According to r2SCAN+rVV10 on rescaled rev-vdW-DF2 geometries, one indium atom replacing a host atom 1.7 Å beneath the (100) face of ferromagnetic nickel (remark: the same calculation in rev-vdW-DF2 missed its lab check on pure metals) has an E_sub (In from InH3(g) − 3/2 H2(g), Ni to FM bulk Ni) of -1.54 eV and a segregation energy relative to the equivalent site 5.2 Å below the surface (negative if this site is favored) of 0.13 eV.
At the HSE level, the F–H complex (F_O–H_i) in alpha-quartz silicon dioxide in #154 (spin magnetic moments of 0 and 1 μB in charge states +2 and +1, respectively, metastable in charge state +1) (remark: one charge is never the lowest (negative U); the pair isn't bound at some charges) shows a (2+/+) double donor level above the valence band of 4.84 eV and a (2+/+) double donor level below the conduction band of 2.99 eV.
According to r2SCAN+rVV10 on rev-vdW-DF2 geometries, an ordered monolayer of C6H6O (R-OH → RO* + H*, R = phenyl, H* on a surface anion) on bare AlN(10-10) (remark: not checked against measurements; a small difference, which magnifies errors) has a reaction energy ΔEr per molecule inserted into the monolayer (from 2.59 to 3.24 molecules/nm², negative if downhill) of -4.2 eV and a reaction energy ΔEr per molecule inserted into the monolayer (from 3.24 to 4.32 molecules/nm², negative if downhill) of -2.5 eV.
At the HSE06 on r2SCAN geometries level, an O atom (bonded to 1 Ga and 3 Zn; 3.87 Å from the defect) at an O vacancy (charge +2; the missing O was bonded to 4 Zn; nearest metals Zn at 1.9 Å, Zn at 2.0 Å, Zn at 2.3 Å, Zn at 2.4 Å and Ga at 2.9 Å) in amorphous Ga-Zn-O with Ga:Zn = 1:5 (remark: such values missed their lab check; a learned potential made the glass) shows a NQCC C_Q for ¹⁷O of 3.34 MHz.
At the r²SCAN level, a P interstitial defect (P_i) in sinoite (disilicon dinitride oxide) shows a dNN(P–Si) at q = -3 of 2.07 Å.
At the r2SCAN with half a core hole level, an O atom (neighbours Ga at 1.80 Å (which has 4 O), Zn at 1.91 Å (4 O), Zn at 1.91 Å (4 O); 3.32 Å from the defect) at an O vacancy (charge +2; the missing O was bonded to 1 Ga and 2 Zn; nearest metals Zn at 2.5 Å, Zn at 2.5 Å, Ga at 2.8 Å, Ga at 3.1 Å and Ga at 3.4 Å) in amorphous Ga-Zn-O with Ga:Zn = 1:1 (1 eV broadening applied, energy calibrant: measured ZnO peak) (remark: such values missed their lab check; a learned potential made the glass; includes a lasting rearrangement of the glass) shows an O K-edge onset energy (σ = 0.25 Mb) of 532.20 eV, a center of mass of the O K-edge XAS spectrum between 528 and 548 eV of 539.01 eV, an energy position of peak 1 of 3 in the O K-edge X-ray absorption near-edge structure of 535.4 eV, a photon energy of O K-edge absorption peak 2 of 3 of 538.2 eV and an O K-edge XANES peak position (peak 3 of 3) of 539.8 eV.
At the LDA on r2SCAN+rVV10 geometries level, a free-standing (0001) film of 7 cation layers cut from wurtzite (P63mc) ZnO (2×2 cell, with 2 × (OH⁻ added on the positive face and H⁺ added on the negative face), doped with 1 Be for Zn per 36 Å² cell, dopants in the outermost cation layer at the polarization's negative face) (remark: not checked against measurements; sensitive to the arrangement of H) shows a dopant-induced shift in the vacuum-level step ΔE_vac (P+ surface minus P− surface) of 0.02 eV.
At the r2SCAN+rVV10 level, a surface Ti atom (bonded to 5 Si, and to 2 C of the adsorbate; level with the adsorbate-free surface's top heavy atom) beside intact adsorbed Mo(CO)6 on pristine C54 TiSi2(001) (0.64 nm⁻² coverage) (remark: the thin slab distorts; the surface is metastable, as it has a lower form; at best metastable, as a reacted form is lower) shows a Ti-Si bond length (min) of 2.59 Å, a largest bonded Ti–Si distance of 3.09 Å and a Ti–C bond length to the adsorbate of 2.13 Å.
According to DD-r2SCAN + one-dimensional multiphonon theory with HSE06 coupling, Si on As's site next to a vacancy of Ga in zinc-blende GaAs in F-43m (net spin 0 μB at charge -2 and 1 μB at charge -3) (remark: the pair isn't bound at some charges; other routes probably dominate; such values missed their lab check badly, and real capture can be far faster) has a direct MPE electron capture cross section at room temperature (initial charge -2) of 8.7e-20 cm².
According to r2SCAN+rVV10, the reaction Si-H* + GeBr4 → Si-GeBr3* + HBr (ligand exchange on a hydrogen-ended surface) on H-saturated Si(100)-2×1 (two H per dimer, one on each Si) (lateral cell size 1.18 nm²) (remark: its k-points omit Γ, so the gap may be too wide) has an ε_HOMO of the starting slab relative to the vacuum level of -5.26 eV, an energy of the slab's lowest unoccupied state relative to the vacuum level before reaction of -3.56 eV and a top of the slab's occupied states referenced to vacuum after the step once any gaseous product has left of -5.83 eV.
According to r²SCAN, one H sitting in an O vacancy of amorphous In-Sn oxide having In:Sn = 1:1 (defect charge 0, H bridging In and Sn at 1.88 and 2.02 Å respectively, H to nearest O 2.49 Å) (remark: a learned potential made the glass) has a Bader net charge on hydrogen of -0.47 e.
According to ωB97X-D3(BJ), the gas-phase protolysis Ir(EtCp)(CO)2 + HI → IrI(CO)2 + EtCpH (EtCpH: 1-ethylcyclopentadiene) has a r(Ir–C) of the reacting bond in the first reactant of 2.23 Å, a Mayer bond order of the first reactant's reacting iridium–carbon bond of 1.79, a Hirshfeld partial charge on the Ir atom of the first reactant of 0.04 e, a bond distance d(H–I) (reactant 2, reacting bond) of 1.61 Å and a MBO(H–I) for the reacting bond in the second reactant of 0.99.
At the r2SCAN molecular dynamics level, the recoil ejection of F from the surface of initially bare Mo(100), then modified (added F: 10.1 per nm²) (kick along the outward normal to the F atom, which has 2 F-Mo bonds to the surface and is outermost, 0.79 nm² cell at 0 K, one trajectory after a recoil of 5.968 eV) shows a m(F) within the atomic spheres at t = 7.12 fs of 0.00 μ_B, a m(F) within the atomic spheres at t = 15.32 fs of 0.00 μ_B, a m(F) within the atomic spheres at t = 23.57 fs of 0.00 μ_B, a m(F) within the atomic spheres at t = 35.72 fs of 0.32 μ_B, a m(F) within the atomic spheres at t = 50.2 fs of 0.45 μ_B and a m(F) within the atomic spheres at t = 63.61 fs of 0.52 μ_B.
At the DD-RSH-CAM + a hydrogenic model with r2SCAN's band mass level, interstitial C in BiSbTe3 in P2/m (an ordered alloy) (remark: an unsure finite-size correction; a lower state may be missing; spin-orbit coupling matters here, and is left out; this method missed its lab check) shows a (0/-) acceptor level above the valence band of 0.00 eV, a (0/-) acceptor level below the conduction band of 0.47 eV, a (-/2-) double acceptor level above the valence band of 0.00 eV and a (-/2-) double acceptor level below the conduction band of 0.47 eV.
At the rev-vdW-DF2//r2SCAN+rVV10 level, pyridine adsorbed on Ge(111), with one Cl on each top Ge atom (undissociated, 0.80 molecules/nm²) (remark: not checked against measurements) shows an adsorption energy (negative if bound) of -0.29 eV.
According to GGA-PBEsol, Pca2_1 HfO2:(Gd,Si) with 12.5% Gd and 6.25% Si on the cation sublattice and 3.12% charge-compensating V_O on the O sublattice (0 GPa, one Hf26Gd4Si2O62 quasirandom supercell, spatially uniform +P to −P switching, cross-plane oxygen motion through Pbcm) (remark: not checked against measurements; the polar phase is strongly distorted) has a ferroelectric switching barrier of 184.4 meV per formula unit, a ΔE between final and initial polarization states, E_final − E_initial, with dopants kept on their original sites of 29.2 meV per formula unit and a half of the polarisation reversal 2P_s along the c-axis of 75.5 μC cm⁻².
At the r2SCAN+rVV10 level, polar orthorhombic (Pca21) ZrO2 with Er on 6.25% of the cation sites and compensating vacancies on 1.56% of the O sites (in-plane lattice fixed to the polar phase's (001) plane at +2% biaxial strain, most stable orientation of this phase, one Zr30Er2O63 special quasirandom structure) (remark: not checked against measurements) shows a pseudocubic lattice parameter, shortest axis of 5.016 Å, an intermediate axis length of the pseudocubic unit cell of 5.177 Å and a longest pseudocubic axis of 5.385 Å.
At the PBEsol on r2SCAN geometries level, a PKA on the Si sublattice of silicon carbide in #186 (4H phase, one MD run in a 192-atom cell at 0 K, primary knock-on atom at one of the nonequivalent lattice sites with 4 carbon neighbours, launched with 42.8 eV roughly 3° from [000-1] and 68° from head-on with a bonded atom, its line of flight missing the carbon atom 3.1 Å ahead by 0.2 Å) (remark: not checked against measurements) shows an excess energy of the relaxed damaged cell over the undamaged cell of 5.91 eV.
At the r²SCAN level, an O atom (neighbours Ga at 1.82 Å (which has 4 O), Ga at 1.89 Å (5 O), Ga at 1.94 Å (5 O); 3.33 Å from the defect) at interstitial H (charge -1; as H on metal; nearest metals Zn at 1.7 Å, Ga at 1.7 Å, Ga at 2.6 Å, Ga at 2.6 Å and Ga at 3.3 Å) in amorphous Ga-Zn-O with Ga:Zn = 5:1 (remark: not checked against measurements; a learned potential made the glass; usually not the lowest form at this charge; without the cell's charged background, about 0.2 eV higher per unit of positive charge; with the core hole its sign may differ) shows an initial-state O 1s core-level shift (CLS) from the mean O binding energy in the defect-free film of -0.54 eV and an initial-state ΔBE(O 1s) vs. the same atom without the defect of -0.56 eV.
At the HSE06+rVV10 on r2SCAN+rVV10 geometries level, one Sr atom on substrate-free monolayer 1H-MoS2 with an isolated O_S point defect in the top S sublayer (remark: not checked against measurements; assumes that the spin changes freely) shows an out-of-plane diffusion barrier across the sheet from the top side, from the landing site of 7.56 eV and an energy barrier for penetration through the sheet from below, measured from the landing site of 6.57 eV.
At the DD-PBE0 on HSE06 geometries level, Hg on Si's site in beta-Si3N4 in P63/m (charge 0, spin 1, about Cs symmetry, nucleus: Si with 4 N at 1.71 to 1.74 Å, 4.19 Å from the atom with the most spin, mean of 2 alike) shows a N↑ − N↓ in the atom's Voronoi cell of -0.001 electrons.
At the HISS level, a near-interface C dangling-bond defect (three Si neighbors) in the polar-face SiO2/4H-SiC stack after substitution of Sb for the undercoordinated atom (1.0 Å deep in 4H-SiC, interface 2, C-face (000-1) 4H-SiC/SiO2) (remark: one site in one model; one charge is only metastable; its depth differs with its charge; the same calculation in HSE06 missed its lab check) shows a defect level (+2/+1) above EV of 4H-SiC of -0.07 eV.
At the r²SCAN level, interstitial Cd diffusion in dititanium nitride in #136 shows a Cd magnetic moment at the saddle point of 0 μ_B, a relaxation volume ΔV_rel at the transition state of 17.4 Å³, a shortest Cd-Ti interatomic distance at the saddle point of 2.35 Å and a shortest Cd-N interatomic distance at the saddle point of 2.55 Å.
According to r2SCAN+rVV10, a free-standing (001) film of 6 cation layers cut from monoclinic (P21/c) ZrO2 (2×1 cell, bare, doped with 2 La for Zr and 1 O vacancy per 54 Å² cell, dopants in the second cation layer) (remark: not checked against measurements; includes a lasting rearrangement of the host) has an energy of solution of lanthanum from hexagonal La2O3, forming monoclinic ZrO2 of -0.210 eV per La and a change in E_vac(dopant side) − E_vac(far side) due to doping of -0.51 eV.
At the HSE level, Pb substituting for Ta (Pb_Ta) in anosovite-type tantalum(V) nitride (site 8f (6 × N, mean bond length 2.09 Å)) (remark: not checked against measurements) shows a most positive stable charge state of 3 e.
According to HSE, the Ag–vacancy complex (Ag_Zn–V_Zn) in wurtzite zinc(II) oxide in #186 (charge -2, spin 1/2, about Cs symmetry, nucleus: Ag with 4 O at 1.97 to 2.39 Å, part of the defect and with the most spin) has a N↑ − N↓ in the atom's Voronoi cell of 0.454 electrons, a spin-up minus spin-down s occupation in the atom's PAW sphere of 0.019 electrons, a p-orbital spin population in the atom's PAW sphere of 0.001 electrons and a d-orbital spin population in the atom's PAW sphere of 0.392 electrons.
At the DD-r2SCAN level, the Lu–Cu complex (Lu_Hf–Cu_i) in monoclinic hafnia in #14 (ground-state configuration in each charge state) (remark: the supercell may bias an open shell's anisotropy; not checked against measurements) shows a lowest principal value of the defect elastic dipole, q = +1, Fermi energy at the valence-band maximum (expansion positive) of 7.0 eV, an intermediate principal value of the elastic dipole tensor (positive = expansive) for charge state +1, Fermi level at the VBM of 14.0 eV and a highest principal component of the elastic dipole tensor, P_max (charge state +1, Fermi level at the valence band maximum, positive for expansion of the host) of 21.5 eV.
According to HSE06-D3(BJ)//r2SCAN+rVV10, the reaction PH3(g) + Cl* → PH2* + HCl(g) (exchange with a surface group; the molecule's H atom bonds to the surface group's Cl atom, and the rest of the molecule stays on the surface) at a surface Ga atom on otherwise bare GaP(110) surface (adsorbate on an adjacent P: H, cell area: 1.25 nm²) (remark: not checked against measurements; the barrier may be largely the molecule's release from another site; the saddle may be that of another motion) has a forward barrier from the adsorbed state of 1.76 eV, an ETS relative to the separated reactants of 0.47 eV, a ΔE‡_rev (adsorbed products → TS) of 0.04 eV and a maximum rise in energy from any state to a later one on the full reaction and desorption profile of 2.19 eV.
At the r2SCAN on r2SCAN+rVV10 geometries level, reacted ZrCp(NMe2)3 (turned into C11H24N3Zr (with H from the slab, on O)) on Si0.5Ge0.5(100), with OH on each dimer's Si and H on its Ge, on alternate sides of the row (coverage 0.82 per nm²) (remark: one random arrangement of the alloy; other products may be lower) shows an adsorption-induced vacuum level shift ΔE_vac (relative to the surface without adsorbate) of -0.46 eV.
According to r²SCAN, the Si–Sr complex (Si_Al–Sr_La) in rhombohedral LAO in #167 (charge state 0) (remark: such values missed their lab check) has an initial-state ΔEB(O 1s) w.r.t. perfect crystal (one atom at r = 3.1 Å from defect center, higher-valued of 2 site types at this r) of 0.34 eV, a mean O 1s BE shift vs. defect-free bulk in the initial-state approximation (2 atoms 3.2 Å from the defect centre, lower-valued of 2 groups at this distance) of -0.08 eV, an initial-state ΔEB(O 1s) w.r.t. perfect crystal (one atom at r = 3.2 Å from defect center, higher-valued of 2 site types at this r) of 0.35 eV, an O 1s EB(defective) − EB(pristine) in the initial-state picture for an atom 3.3 Å from the defect centre of -0.03 eV, an O 1s EB(defective) − EB(pristine) in the initial-state picture for an atom 4.0 Å from the defect centre of -0.21 eV and an O 1s EB(defective) − EB(pristine) in the initial-state picture for an atom 4.2 Å from the defect centre of -0.12 eV.
At the HSE06 on r2SCAN geometries level, a Ga atom (bonded to 4 O; 3.67 Å from the defect) at interstitial H (charge -1; as H on metal; nearest metals Ga at 1.5 Å, Ga at 2.6 Å, Ga at 2.7 Å, In at 2.8 Å and Ga at 3.1 Å) in amorphous In-Ga-O with In:Ga = 1:5 (remark: such values missed their lab check; a learned potential made the glass; usually not the lowest form at this charge; includes a lasting rearrangement of the glass) shows a ⁷¹Ga quadrupole coupling C_Q (eQV_zz/h) of 23.2 MHz.
At the optB88-vdW//rev-vdW-DF2 level, adsorbed Ti(C6H6)2 on Si/Ti-terminated Ti5Si3(0001) (remark: the same calculation in rev-vdW-DF2 missed its lab check) shows an adsorption energy E_ads (negative = bound) of -2.52 eV and a reaction energy of formation from solid titanium, gaseous CH4 and gaseous H2 of 10.00 eV.